First-principles data

compound & space group & system & theory & remark & result \\
\hline
α-Al$_{2}$O$_{3}$ & R$\bar{3}$c, No. 167 & interstitial Ni (Ni$_{\mathrm{i}}$), spin magnetic moments of 0 and 1 μB in charge states 0 and -1, respectively & HSE06 + one-dimensional multiphonon theory & one charge is never the lowest (negative U); from an extrapolated curve; such values missed their lab check badly, and real capture can be far faster & direct multiphonon capture cross-section at 300 K (electron capture at charge 0) 1.9e-18 cm²; direct multiphonon capture cross-section at 150 K (electron capture at charge 0) 1.1e-21 cm²; direct multiphonon capture cross-section at 450 K (electron capture at charge 0) 4.5e-17 cm²; direct multiphonon capture coefficient at 300 K (electron capture at charge 0) 3.6e-11 cm³/s; activation energy of the capture cross-section near 300 K (electron capture at charge 0) 0.23 eV \\
alpha-quartz SiO2 & P3221 & Zr on Si's site next to interstitial H, net spin 1 μB at charge 0 and 0 μB at charge -1, in a metastable form at charge -1 & HSE06 + one-dimensional multiphonon theory & one charge is never the lowest (negative U); one vibration describes it poorly; such values missed their lab check badly, and real capture can be far faster & direct multiphonon capture cross-section at 300 K (electron capture at charge 0) 1.2e-15 cm²; direct multiphonon capture cross-section at 150 K (electron capture at charge 0) 2.2e-17 cm²; direct multiphonon capture cross-section at 450 K (electron capture at charge 0) 4.4e-15 cm²; direct multiphonon capture coefficient at 300 K (electron capture at charge 0) 2e-08 cm³/s; activation energy of the capture cross-section near 300 K (electron capture at charge 0) 0.10 eV \\
ordered Hf$_{0.5}$Zr$_{0.5}$O$_{2}$ & Pc, No. 7 & Sb-for-Hf substitution (SbHf), spin magnetic moments of 0 and 1 μB in charge states +1 and 0, respectively & r2SCAN + one-dimensional multiphonon theory with HSE06 coupling & one charge is never the lowest (negative U); from an extrapolated curve; other routes probably dominate; such values missed their lab check badly, and real capture can be far faster & direct multiphonon capture cross-section at 300 K (electron capture at charge +1) 1.2e-14 cm² \\
InGaZnO4 & P2/m & Al on Ga's site next to a vacancy of Ga, with its cations ordered, net spin 1 μB at charge 0 and 0 μB at charge -1 & r2SCAN + one-dimensional multiphonon theory with HSE06 coupling & the spin is unsure; one charge is never the lowest (negative U); the carrier changes its orbital on the way; such values missed their lab check badly, and real capture can be far faster & direct multiphonon capture cross-section at 300 K (electron capture at charge 0) 5e-16 cm² \\
zinc-blende GaAs & F$\bar{4}$3m, No. 216 & Sn–vacancy defect pair (SnGa–VGa), spin magnetic moments of 1 and 0 μB in charge states -1 and -2, respectively & DD-r2SCAN + one-dimensional multiphonon theory with HSE06 coupling & from an extrapolated curve; other routes probably dominate; such values missed their lab check badly, and real capture can be far faster & direct multiphonon capture cross-section at 300 K (electron capture at charge -1) 1.1e-20 cm² \\
baddeleyite-type HfO$_{2}$ & - & C–Si defect pair (CO–SiHf), on O bonded to 3 Hf at 2.08 Å on average, magnetization 1 μB per cell at charge +3 and 0 μB per cell at charge +2 & DD-r2SCAN + one-dimensional multiphonon theory with HSE06 coupling & it has rearranged away from the named sites; other routes probably dominate; such values missed their lab check badly, and real capture can be far faster & direct multiphonon capture cross-section at 300 K (electron capture at charge +3) 6.6e-21 cm² \\
rutile TiO2 & P42/mnm & Hg on Ti's site, net spin 1 μB at charge -1 and 0 μB at charge -2 & r2SCAN + one-dimensional multiphonon theory with HSE06 coupling & one charge is never the lowest (negative U); depends on the cell's size; the host also self-traps holes; other routes probably dominate; such values missed their lab check badly, and real capture can be far faster & direct multiphonon capture cross-section at 300 K (hole capture at charge -2) 9.7e-19 cm² \\
4H-SiC & - & P–Ti defect pair (PC–TiSi), on the quasi-cubic site of C and the quasi-cubic site of Si, net spin 0 μB at charge +1 and 1 μB at charge 0 & r2SCAN + one-dimensional multiphonon theory with HSE06 coupling & from an extrapolated curve; depends on where the coupling is taken; such values missed their lab check badly, and real capture can be far faster & direct multiphonon capture cross-section at 300 K (electron capture at charge +1) 2.8e-14 cm² \\
wurtzite GaN & P63mc & interstitial Fe, net spin 5 μB at charge +3 and 4 μB at charge +2 & HSE06 + one-dimensional multiphonon theory & other routes probably dominate; the repulsion is overstated; depends on where the coupling is taken; such values missed their lab check badly, and real capture can be far faster & direct multiphonon capture cross-section at 300 K (hole capture at charge +2) 6.4e-23 cm²; direct multiphonon capture cross-section at 150 K (hole capture at charge +2) 2e-24 cm²; direct multiphonon capture cross-section at 450 K (hole capture at charge +2) 3.3e-22 cm²; direct multiphonon capture coefficient at 300 K (hole capture at charge +2) 6.4e-16 cm³/s; activation energy of the capture cross-section near 300 K (hole capture at charge +2) 0.12 eV \\
c-In$_{2}$O$_{3}$ & - & Ca-for-In substitution (CaIn), on In bonded to 6 O at 2.18 Å on average, magnetization 1 μB per cell at charge 0 and 0 μB per cell at charge -1 & HISS + one-dimensional multiphonon theory with HSE06 coupling & the same atoms are lower as another defect; the host also self-traps holes; from an extrapolated curve; near or past the s-wave limit, so it only shows fast capture; such values missed their lab check badly, and real capture can be far faster & direct multiphonon capture cross-section at 300 K (hole capture at charge -1) 2.3e-13 cm² \\
β-Si$_{3}$N$_{4}$ & P6$_{3}$/m, No. 176 & Si–H defect pair (Si$_{\mathrm{N}}$–H$_{\mathrm{i}}$), on N bonded to 3 Si at 1.74 Å on average, magnetization 1 μB per cell at charge +1 and 0 μB per cell at charge 0 & r2SCAN + one-dimensional multiphonon theory with HSE06 coupling & one charge is never the lowest (negative U); such values missed their lab check badly, and real capture can be far faster & direct multiphonon capture cross-section at 300 K (hole capture at charge 0) 1.1e-15 cm² \\
wurtzite AlN & - & Na-for-Al substitution (NaAl), spin magnetic moments of 1 and 0 μB in charge states -1 and -2, respectively & DD-r2SCAN + one-dimensional multiphonon theory with HSE06 coupling & from an extrapolated curve; other routes probably dominate; such values missed their lab check badly, and real capture can be far faster & direct multiphonon capture cross-section at 300 K (hole capture at charge -2) 6.6e-21 cm² \\
wurtzite ZnO & P63mc & Re on Zn's site, net spin 2 μB at charge +3 and 3 μB at charge +2 & HSE06 + one-dimensional multiphonon theory & the repulsion is overstated; such values missed their lab check badly, and real capture can be far faster & direct multiphonon capture cross-section at 300 K (hole capture at charge +2) 3.5e-22 cm²; direct multiphonon capture cross-section at 150 K (hole capture at charge +2) 2.6e-24 cm²; direct multiphonon capture cross-section at 450 K (hole capture at charge +2) 4.1e-21 cm²; direct multiphonon capture coefficient at 300 K (hole capture at charge +2) 3.1e-15 cm³/s; activation energy of the capture cross-section near 300 K (hole capture at charge +2) 0.17 eV \\
monoclinic ZrO2 & P21/c & Sb on Zr's site, net spin 1 μB at charge 0 and 0 μB at charge -1 & HISS + one-dimensional multiphonon theory with HSE06 coupling & one charge is never the lowest (negative U); such values missed their lab check badly, and real capture can be far faster & direct multiphonon capture cross-section at 300 K (electron capture at charge 0) 8.7e-19 cm² \\
beta-Ga$_{2}$O$_{3}$ & - & S–vacancy defect pair (SO–VGa), Ga site with 4 O neighbours at a mean 1.84 Å and O site with 3 Ga neighbours at a mean 1.87 Å, magnetic moment 1 μ_B at q = 0 and 0 μ_B at q = -1 & r2SCAN + one-dimensional multiphonon theory with HSE06 coupling & the same atoms are lower as another defect; the host also self-traps holes; other routes probably dominate; such values missed their lab check badly, and real capture can be far faster & direct multiphonon capture cross-section at 300 K (hole capture at charge -1) 1.4e-17 cm² \\
zinc-blende ZnSe & F-43m & vacancy of Zn, net spin 1 μB at charge +1 and 0 μB at charge 0 & HSE06 + one-dimensional multiphonon theory & the same atoms are lower as another defect; from an extrapolated curve; near or past the s-wave limit, so it only shows fast capture; such values missed their lab check badly, and real capture can be far faster & direct multiphonon capture cross-section at 300 K (hole capture at charge 0) 2.9e-14 cm²; direct multiphonon capture cross-section at 150 K (hole capture at charge 0) 2.4e-14 cm²; direct multiphonon capture cross-section at 450 K (hole capture at charge 0) 2.7e-14 cm²; direct multiphonon capture coefficient at 300 K (hole capture at charge 0) 3.5e-07 cm³/s; activation energy of the capture cross-section near 300 K (hole capture at charge 0) 0.00 eV \\
diamond cubic Si & - & C–C defect pair (CSi–CSi), spin magnetic moments of 0 and 1 μB in charge states 0 and -1, respectively & r2SCAN + one-dimensional multiphonon theory with HSE06 coupling & the spin is unsure; may be a broken-symmetry spin state; the pair isn't bound at some charges; such values missed their lab check badly, and real capture can be far faster & direct multiphonon capture cross-section at 300 K (electron capture at charge 0) 5.5e-20 cm² \\
zinc-blende Si$_{0.5}$Ge$_{0.5}$ & - & P–vacancy defect pair (PSi–VSi), ordered alloy, total magnetic moment 0 μB for q = +1 and 1 μB for q = 0 & r2SCAN + one-dimensional multiphonon theory with HSE06 coupling & the same atoms are lower as another defect; the spin is unsure; such values missed their lab check badly, and real capture can be far faster & direct multiphonon capture cross-section at 300 K (hole capture at charge 0) 1.3e-14 cm² \\
diamond-cubic Ge & Fd$\bar{3}$m, No. 227 & C–N defect pair (CGe–NGe), net magnetization 0 μB (q = -1), 1 μB (q = -2), metastable geometry for q = -1 & DD-r2SCAN + one-dimensional multiphonon theory with HSE06 coupling & it has rearranged away from the named sites; one charge is never the lowest (negative U); depends on the cell's size; from an extrapolated curve; other routes probably dominate; such values missed their lab check badly, and real capture can be far faster & direct multiphonon capture cross-section at 300 K (electron capture at charge -1) 1.7e-18 cm² \\
MgO & Fm$\bar{3}$m, No. 225 & Ga-for-Mg substitution (GaMg), spin magnetic moments of 0 and 1 μB in charge states +1 and 0, respectively & HSE06 + one-dimensional multiphonon theory & one charge is never the lowest (negative U); from an extrapolated curve; near or past the s-wave limit, so it only shows fast capture; such values missed their lab check badly, and real capture can be far faster & direct multiphonon capture cross-section at 300 K (electron capture at charge +1) 9.8e-14 cm²; direct multiphonon capture cross-section at 150 K (electron capture at charge +1) 1.1e-13 cm²; direct multiphonon capture cross-section at 450 K (electron capture at charge +1) 1.3e-13 cm²; direct multiphonon capture coefficient at 300 K (electron capture at charge +1) 1.9e-06 cm³/s; activation energy of the capture cross-section near 300 K (electron capture at charge +1) 0.01 eV \\
C & Fd-3m & In on C's site, net spin 1 μB at charge 0 and 0 μB at charge -1 & r2SCAN + one-dimensional multiphonon theory with HSE06 coupling & the carrier changes its orbital on the way; from an extrapolated curve; other routes probably dominate; such values missed their lab check badly, and real capture can be far faster & direct multiphonon capture cross-section at 300 K (hole capture at charge -1) 5.3e-22 cm² \\
bixbyite Y$_{2}$O$_{3}$ & - & F-for-O substitution (FO), spin magnetic moments of 0 and 1 μB in charge states +1 and 0, respectively & HSE06 + one-dimensional multiphonon theory & from an extrapolated curve; near or past the s-wave limit, so it only shows fast capture; such values missed their lab check badly, and real capture can be far faster & direct multiphonon capture cross-section at 300 K (electron capture at charge +1) 3e-14 cm²; direct multiphonon capture cross-section at 450 K (electron capture at charge +1) 4.4e-14 cm²; direct multiphonon capture coefficient at 300 K (electron capture at charge +1) 4.9e-07 cm³/s; activation energy of the capture cross-section near 300 K (electron capture at charge +1) 0.03 eV \\